Simulation summary

Al2Ga2NP3 (space group P1), neutral P monovacancy (V_P) (site 2 of 3), 32-atom cell; PBEsol (remark: doubtful); net μ_spin per cell: 0.327 Bohr magnetons; largest local spin magnetic moment μ_spin: 0.027 Bohr magnetons
NbRbAsO5Cl (space group P4/nmm), neutral O monovacancy (V_O) (1-fold site), 36-atom cell; r²SCAN; net μ_spin per cell: 2 Bohr magnetons
AgNa4Cl5 (space group C2/m), Te replacing Cl (Te_Cl) (site 2 of 3), 1 in 15; TASK; net μ_spin per cell: 1 Bohr magnetons; largest local spin magnetic moment μ_spin: 0.390 Bohr magnetons
TiHfI6 (space group P-31m), neutral I monovacancy (V_I), 24-atom cell; HSE06 (remark: doubtful: the cells may differ in a second way, such as a distortion that only some of them made, so their differences needn't come from the stated change); net μ_spin per cell: 5 Bohr magnetons; largest local spin magnetic moment μ_spin: 1.578 Bohr magnetons
ZrSrGeO5 (space group C2/c), neutral Sr monovacancy (V_Sr), 32-atom cell; r2SCAN+D3(BJ); net μ_spin per cell: 2 Bohr magnetons; largest local spin magnetic moment μ_spin: 0.539 Bohr magnetons
Al4CO4 (space group Cmc21), Br replacing O (Br_O) (site 2 of 3), 1 in 16; PBEsol; net μ_spin per cell: 0.969 Bohr magnetons; largest local spin magnetic moment μ_spin: 0.083 Bohr magnetons
AlIn3N4 (space group Amm2), neutral In monovacancy (V_In) (site 2 of 2), 32-atom cell; r²SCAN; net μ_spin per cell: 3 Bohr magnetons; largest local spin magnetic moment μ_spin: 0.652 Bohr magnetons
ZnCoSr2O2Se2 (space group Cm), neutral native O interstitial (O_i), 32-atom cell; r2SCAN+rVV10; net μ_spin per cell: 0.000 Bohr magnetons; largest local spin magnetic moment μ_spin: 2.304 Bohr magnetons
BiFeLaBaO6 (space group Cm), neutral H interstitial (H_i), 30-atom cell; HSEsol; net μ_spin per cell: 13 Bohr magnetons; largest local spin magnetic moment μ_spin: 4.038 Bohr magnetons
stannite-type SnCdCu2Se4, W replacing Sn (W_Sn), 1 in 4; r²SCAN; net μ_spin per cell: 1.926 Bohr magnetons; largest local spin magnetic moment μ_spin: 1.215 Bohr magnetons
AlInN2 (space group Pm), C replacing N (C_N) (site 3 of 8), 1 in 16; PBEsol; net μ_spin per cell: 0.999 Bohr magnetons; largest local spin magnetic moment μ_spin: 0.227 Bohr magnetons
NbSe2Cl2 (space group P-1), W substituting for Nb, 1 in 6; LDA (remark: doubtful: the moment doesn't fit the electron count, so bands are partly filled on this k-mesh); net μ_spin per cell: 0.700 Bohr magnetons; largest local spin magnetic moment μ_spin: 0.164 Bohr magnetons